First-principles data

Within PBEsol on HSE06 geometries, the (Cl_O–Zr_Al) defect complex in α-Al2O3 (charge +1, spin 1/2, about C1 symmetry, nucleus: Al with 6 O at 1.84 to 2.00 Å, 3.46 Å from the atom with the most spin) is found to have a quadrupole coupling constant CQ(²⁷Al) of -4.65 MHz and a Voronoi atomic spin population ρ of 0.006 electrons.
Within DD-PBE0 on HSE06 geometries, the (B_Al–V_Al) defect complex in w-AlN (charge -1, spin 1, about C1 symmetry, nucleus: Al with 4 N at 1.87 to 1.93 Å, 4.55 Å from the atom with the most spin) is found to have a quadrupole coupling constant CQ(²⁷Al) of 6.07 MHz and a Voronoi atomic spin population ρ of -0.003 electrons.